With TASK, we obtain for interstitial H near the a-Al2O3/a-SiO2 interface (z = 2.6 Å into a-Al2O3 (z = 0 at interface 1), nearest bonded atoms 1 O at q = +1 and 2 Al at q = -1) (remark: one site in one model; a metastable level in HSE06; includes a wider rearrangement of the stack; the H stays a proton, with its electrons on the stack's own atoms; its depth differs with its charge; the same calculation in HSE06 missed its lab check) a transition level above valence band of amorphous Al2O3 (0/-1) of 1.03 eV.